Calculated properties

[r²SCAN+rVV10] C10H11BrO3 in Cc: hole band mass in a direction inclined at 4° to [100] = 4.5 m_e, valence-band hole effective mass at an angle of 4° to the reciprocal axis c* = 22 m_e
[r²SCAN+rVV10] RbKSiTe3 in P-1, no. 2: cell volume per atom = 38.6 A^3/atom
[r2SCAN] Dy2CoSi2 in C2/m, no. 12: bulk modulus B = 102 GPa
[r2SCAN] MgCo2Al in P4/mmm, no. 123: d ln M/d ln V = 2.22, modulus of hydrostatic compression = 89.7 GPa
[r²SCAN+rVV10 shifted to the HSE06 gap] RbTmGeTe3 in P2_1/m, no. 11 (remark: 4f levels left out): computed blueshift of the absorption onset from the bandgap = 0.20 eV, photon energy hν at the 10 per micron onset of direct absorption = 1.83 eV, α_dir(589 nm) = 16 per μm, ideal solar cell efficiency for a 0.5 μm thick absorber with direct absorption only = 25.7 %
[r2SCAN] La2Pd4GaP3 in P-4m2, no. 115: absorption cross section per particle volume (C_abs/V) for a small sphere immersed in water, 400 to 700 nm = 19 μm²/μm³, absorption cross section per particle volume (C_abs/V) for a small sphere immersed in water, 700 to 1350 nm = 8.5 μm²/μm³
[r2SCAN] ScTiB3 in Cmcm: 3d-projected local density of states at the Fermi level per eV per scandium atom = 0.55, 3d-projected local density of states at the Fermi level per eV per titanium atom = 0.84, 2p-projected local density of states at the Fermi level per eV per boron atom = 0.090
[r2SCAN] V2Ni6Pt in C2/m: L* value = 87, CIELAB a* = 0.00, CIELAB b* = 0.00, chroma in the CIE L*a*b* colour space = 0.00
[r2SCAN] Y4MgRu3 in P4/mmm: shear modulus = 41.9 GPa, elastic modulus (E) = 109 GPa, Poisson's ratio σ = 0.30, crystal density = 6.75 g/cm³, modulus of hydrostatic compression = 93.0 GPa, universal anisotropy index (5G_V/GR + KV/KR − 6) = 0.16
[r²SCAN+U shifted to the HSE06 gap] Bi2NiMnO6 in P2_1/c, no. 14: computed blueshift of the absorption onset from the bandgap = 0.46 eV, photon energy hν at the 10 per micron onset of direct absorption = 3.01 eV, α_dir(589 nm) = 0.0091 per μm, ideal solar cell efficiency for a 0.5 μm thick absorber with direct absorption only = 12.0 %
[r2SCAN] AcMg2NbN4 in Pmn2_1, no. 31: VB1–VB2 splitting = 0.00 eV
[r2SCAN] Nb2PtAu2 in Immm, no. 71: shear modulus = 75.4 GPa, elastic modulus (E) = 201 GPa, Poisson's ratio σ = 0.34, crystal density = 15.3 g/cm³, modulus of hydrostatic compression = 204 GPa, universal anisotropy index (5G_V/GR + KV/KR − 6) = 1.9